First-principles data

Ag2HgSiSe4 in I-42m
functional: PBEsol+U
volume: 25 Å³/atom